First-principles data

## α-cristobalite SiO2(101) slab bearing 4.9 single silanols (≡Si-OH) per square nanometer of surface, band of the Hf-Cl stretch of Cl bonded to Hf (one mode per cell) at the reacting site after the step B-O-H* + HfCl4 → B-O-HfCl3* + HCl (earlier: BCl3 binds at O-H and loses Cl as HCl, then H2O replaces the grafted group's Cl with OH, releasing HCl (twice)), slab model with a cell area of 1.6 nm²
r²SCAN+rVV10 results
remark: the product may have lower forms
avg. bond length (stretching bonds): 2.402 angstrom
longitudinal Cartesian force constant between the bonded atoms: 9.7 eV/Å²